CuBi3O6 (110) (P2/m, #10), 12.6 Å thick; vdW-DF3-opt2; E_vac − E_VBM: 5.4 eV
YInSe2 (R3m), (11-20) surface, 4.0 Å film; r²SCAN+SOC; E_vac − E_VBM: 5.5 eV
Y2NiGe (010) (P21/m, #11), 4.1 Å thick; hybrid DFT (HSE06) (remark: doubtful: this k-mesh is coarse for a metal); E_vac − E_VBM: 3.0 eV